Computed values

rev-vdW-DF2 predicts that 1T-SnS2 (uniaxial [11-20] strain of +2.4%, laterally clamped) has a lowest optical-branch frequency at the BZ center (negative for an imaginary mode) of 182.7 cm⁻¹.